First-principles data

LDA predicts that zinc blende Zn0.67Mg0.33O doped with Sc on 8.33% of cation sites, charge-compensated by cation vacancies on 4.17% of cation sites (zero stress, one Zn26Mg16Sc4O48 special quasirandom structure (SQS)) (remark: the same calculation in HSE06 missed its lab check) has a calculated energy gap (counting any defect levels) of 1.4 eV. HSE06 on r2SCAN geometries gives a Ga atom (bonded to 4 O; 3.25 Å from the defect) at an O vacancy holding one H (charge -1; as H on metal; the missing O was bonded to 1 In, 1 Ga and 1 Zn; nearest metals Zn at 1.9 Å, Ga at 1.9 Å, In at 2.2 Å, Ga at 3.2 Å and In at 3.7 Å) in amorphous In-Ga-Zn oxide (In:Ga:Zn = 3:2:1) (remark: such values missed their lab check; a learned potential made the glass; metals trap two of the electrons, and in HSE06 such forms are almost never as stable as charge +1; the sign means little, as η is near 1) a ⁷¹Ga quadrupolar coupling constant C_Q of 20.2 MHz. RPBE//rev-vdW-DF2 predicts that the reaction HCHO* → HCO* + H* on Ru(0001) precovered with 11.8 F per nm² (1.02 nm² cell) (remark: not checked against measurements) has an energy change of the surface reaction, each species adsorbed on its own of 1.15 eV. r2SCAN+rVV10 gives a surface O atom (bonded to H and Zn, and to Mg of the adsorbate; 0.1 Å above the adsorbate-free surface's top heavy atom) beside the adsorbed product of the step O-H* + MgCp2 → O-Mg(C5H5)* + CpH on hydroxylated wurtzite ZnO(10-10), with 3.0 terminal OH, 3.0 bridging OH and 3.0 H2O per nm² (coverage 0.75 per nm²) (remark: the product may have lower forms) an internuclear distance of the oxygen-hydrogen bond of 0.96 Å, an internuclear distance of the oxygen-zinc bond of 1.93 Å and a surface–adsorbate O–Mg bond length of 1.96 Å. PBEsol on r2SCAN geometries gives Os on C's site in TaC in Fm-3m (remark: not checked against measurements) an Os impurity formation energy, referenced to bulk Os and diamond of 6.87 eV. ωB97M-V//ωB97X-D3(BJ) gives the gas-phase formation of SiCl3NHN(CH3)2 and HCl from SiCl4 and (CH3)2NNH2 by protonolysis an enthalpy of reaction at 298 K of 6.1 kJ/mol, a reaction free energy ΔG at 100 °C and 1 bar of 11.7 kJ/mol, a reaction free energy ΔG at 200 °C and 1 bar of 14.0 kJ/mol, a reaction free energy ΔG at 300 °C and 1 bar of 16.2 kJ/mol and a reaction free energy ΔG at 400 °C and 1 bar of 18.3 kJ/mol. LAK on r2SCAN geometries predicts that a Zn atom (bonded to 4 O at 1.93 to 2.11 Å) in amorphous In-Zn oxide (In:Zn = 1:5) (defect-free, quenched sample 5) (remark: such values missed their lab check; a learned potential made the glass) has a ⁶⁷Zn C_Q of 21.9 MHz. r2SCAN + harmonic transition-state theory gives diffusion of interstitial N in W2C in P-31m (resting configuration: N substituting for C, displaced C atom pushed off its site, minimum-diffusivity direction [001]) (remark: not checked against measurements; the lowest interstitial has a host atom off its site, which may take a high barrier to reach; in the undisturbed crystal it would dissolve less, bind to vacancies more strongly and perhaps move faster; one saddle of the network is mostly a move of host atoms, with an assumed prefactor; most of the impurity would be trapped at vacancies, so a measured diffusivity would be lower; reaching this path from the most stable site may cost more) a log10 diffusivity (m²/s, T = 100 °C) of -34.0, a log10 diffusivity (m²/s, T = 400 °C) of -22.0, a log10 diffusivity (m²/s, T = 800 °C) of -16.5, an apparent activation energy of the diffusion coefficient at 400 °C of 1.98 eV and a log10 D0 (D0 in m²/s, T = 400 °C) of -7.2. HSE06 gives the C self-interstitial neighboring an interstitial O atom in 4H-SiC (total magnetic moment 0 μB for q = 0 and 1 μB for q = -1, metastable configuration at q = 0) (remark: such values missed their lab check) an emission linewidth at 0 K for electron capture by the 0 charge state of 0.47 eV and an emission linewidth at 0 K for hole capture by the -1 charge state of 0.46 eV. HSE06 on r2SCAN geometries gives an O atom (bonded to 4 In; 3.61 Å from the defect) at interstitial H (charge -1; as H on metal; nearest metals In at 1.7 Å, In at 3.1 Å, In at 3.1 Å, In at 3.2 Å and In at 3.5 Å) in am-In2O3 (remark: such values missed their lab check; a learned potential made the glass; usually not the lowest form at this charge; includes a lasting rearrangement of the glass; the sign means little, as η is near 1) a nuclear quadrupole coupling constant C_Q of ¹⁷O of -2.19 MHz. B2GP-PLYP-D3(BJ)//ωB97X-D3(BJ) predicts that the gas-phase dissociative ionization e⁻ + Co(CO)(NO)(PMe3) → Co(NO)(PMe3)⁺ + CO + 2 e⁻ (remark: not checked against measurements; a ground state's spin is unsure) has a thermochemical threshold Eth(0 K) of 8.06 eV. r2SCAN on HSE06 geometries gives Cl on O's site next to Si on Al's site in α-Al2O3 in R-3c (charge -1, spin 1/2, about C1 symmetry, nucleus: Al with 5 O at 1.80 to 1.99 Å and 1 Cl at 2.13 Å, 4.49 Å from the atom with the most spin) (remark: the isotropic part lacks core polarization) a ²⁷Al Fermi contact coupling A_iso of 23.0 MHz and an axial part b of the aluminum-27 hyperfine interaction (A∥ = A_iso + 2b) of 1.45 MHz. r2SCAN+rVV10//rev-vdW-DF2 gives the NiSi2(111) surface reaction Si2Cl6* → SiCl2SiCl3* + Cl* (Si-terminated slab, 15.6 at./nm² of preadsorbed Si) (A = 1.15 nm²) (remark: the same calculation in rev-vdW-DF2 missed its lab check on clean surfaces' barriers; it binds differently on the clean surface) a ΔETS relative to the clean surface (gas-phase reference for both) of -0.11 eV. HSE06 predicts that Pd substituting for Sc in ScAl7N8 in Cm (alloy with an ordered atomic arrangement) has a dNN(Pd–N) at q = -1 of 2.11 Å, a Pd off-site displacement, q = -1 of 0.08 Å, a dNN(Pd–N) at q = -2 of 2.14 Å, a Pd off-site displacement, q = -2 of 0.39 Å, a dNN(Pd–N) at q = -3 of 2.16 Å and a Pd off-site displacement, q = -3 of 0.50 Å. G0W0@ωB97X-D3(BJ)//ωB97X-D3(BJ) predicts that gaseous InCl(OEt) (name: chloro(ethoxo)indium) (remark: not checked against measurements) has an ionization energy of occupied level 19, counted from the highest, degenerate levels grouped of 25.3 eV, an ionization energy of occupied level 20, counted from the highest, degenerate levels grouped of 25.3 eV and an ionization energy of occupied level 21, counted from the highest, degenerate levels grouped of 30.1 eV. rev-vdW-DF2//r2SCAN+rVV10 gives initially bare ZrN(100) with 2.4 × 10¹⁴ N cm⁻² replaced by O (cell area 0.84 nm²) a WF of 2.80 eV and a Φ(modified) − Φ(unmodified) of 0.08 eV. PBEsol gives the band of the Si-O stretch of OH bonded to Si (mixed with the motion of the slab's own bonds; bend of OH bonded to Si; the lower in wavenumber of 2 such; one mode per cell) at the reacting site after the step O-HfI3* + H → O-HfI2* + HI (earlier: HfI4 binds at O-H and loses I as HI) on (101)-oriented alpha-cristobalite SiO2 with 4.9 Q3 Si-OH surface sites per nm² (simulation cell of 1.6 nm²) (remark: such values missed their lab check in r2SCAN+rVV10; the product may have lower forms; less sure, as it couples to atoms that were held) a harmonic frequency of 856 cm-1. rev-vdW-DF2 gives a bilayer of GaSe-type GaInS2 (S-In-Ga-S from the bottom) on ZrS2 sliding from AbC AbbA to AbC BccB stacking (anion positions in capital letters, lowest plane first, strained to remove the lattice mismatch) (remark: not checked against measurements; this method probably binds layers somewhat too strongly) an interlayer binding energy (in AbC AbbA stacking) of 17.64 meV/Å², a sliding energy barrier per cell from AbC AbbA stacking of 21.34 meV per unit cell, a sliding barrier normalized by interface area, starting from AbC AbbA stacking of 1.804 meV/Å^2 and an E_barrier for interlayer sliding out of AbC BccB stacking of 7.13 meV per unit cell. HSE06 on HSE06+D3(BJ) geometries gives a Hf atom (bonded to 7 O at 2.03 to 2.26 Å; 2.7 Å from the defect's centre; 4.8 Å into the amorphous HfO2 from the interface) at interstitial H (charge +1; 5.8 Å into the amorphous HfO2 from the interface) in a stack of monolayer WS2 capped with amorphous HfO2 (remark: one small model of the interface) a net charge on Hf from ground-state IAO population analysis of 1.55 e. rev-vdW-DF2 on r2SCAN+rVV10 geometries gives one N2 molecule in amorphous La2Si2O7 (at one cell's lowest site, centred 1.54 Å from the nearest atom of the undisturbed glass, closest contact N to La 2.73 Å) (remark: not checked against measurements; a learned potential made the glass; bonds of the glass change) a solution energy E_sol (gas-phase reference, negative = bound) of 0.48 eV. PBE0-D3(BJ)//ωB97X-D3(BJ) predicts that gaseous NbF4(OiPr) (name: tetrafluoro(isopropoxo)niobium) (remark: not checked against measurements) has a vertical ionisation energy (VIE) of 11.56 eV, an E(neutral) − E(anion) with both at the neutral equilibrium geometry of 0.56 eV, an adiabatic electron affinity (EA_a) of 1.41 eV and a vertical electron detachment energy of the anion of 2.12 eV. PBEsol predicts that structurally amorphous Ru45Al30N25 (melt-and-quench method) (remark: its elements have begun to separate, so it may depend on the cell's size; not fully relaxed; a learned potential made the glass) has a density (ρ) of 7.54 g/cm³. rev-vdW-DF2 predicts that SnSSe (Se/Sn/S, bottom to top) atop monolayer SnSe2, AbC AcB stacking (anion positions in capital letters, lowest plane first, strained to remove the lattice mismatch) (remark: not checked against measurements) has an electrostatic potential step Δφ across the slab (vacuum above minus below) of -310.0 mV, an interlayer shear frequency ωS in the rigid-layer model of 19.2 cm-1 and a layer-breathing mode (LBM) frequency for rigid layers of 28.6 cm-1. harmonic transition-state theory on RPBE//rev-vdW-DF2 gives the elementary step Rh(hfac)(CO)2* → Rh(CF3C(O)CC(CF3)O)(CO)2* + H* on CO-precovered Rh(111) (5.7 CO/nm²) (1.57 nm² cell, hfac: hexafluoroacetylacetonate) (remark: the barrier may be too high, as the path starts above the reactants' lowest state; may be too fast, as any rise to the separated fragments isn't counted) a log10(reaction probability per collision from the gas) at 300 °C, site blocking by the layer ignored of -28.5.